First-principles data

Formula & Space group & System & Theory & Remark & Result \\
\hline
TiAgAl & P63/mmc & - & DFT-HSE06 & - & ΔHf -0.14 eV per atom \\
ordered Ga0.25Al0.75P0.25As0.75 & R3m, No. 160 & - & SevenNet-l3i5 (machine-learned potential) & - & atomic volume 22.8 A^3/atom \\
tristrontium aluminate (Sr3Al2O6) & I4/mmm, No. 139 & - & DFT-r2SCAN & - & electron band mass 0.61 m_e \\
BaAl2 & Fd-3m & - & DFT-r2SCAN & - & DOS within ~0.2 eV of EF 0.518 states/eV per atom; direction-averaged Drude plasma frequency 4.902 eV; direction-averaged ρλ 14.95 10⁻¹⁶ Ω m² \\
ordered Rb0.5Na0.5CaAs0.5Sb0.5 & P4mm, No. 99 & - & DFT-HSE06 & - & calculated electronic band gap 1.54 eV \\
H2 K1 Pd1 Rb1 & I4mm, No. 107 & - & DFT-HSE06 & - & calculated lowest direct band-gap energy E_dir 2.059 eV \\
Fe3 O6 V1 & R3, No. 146 & - & PET-OMat-S (machine-learned potential) & not the ground state; doubtful: the result may have an error that comes from the set-up or the analysis & largest normal-mode wavenumber at the simulation cell's Brillouin-zone center 617.9 cm⁻¹ \\
ordered Ti0.5Hf0.5CuGe2 & P4mm, No. 99 & fixed TiTaCu2Ge4 cell & r2SCAN-L & - & DOS within ~0.2 eV of EF 0.434 states/eV per atom \\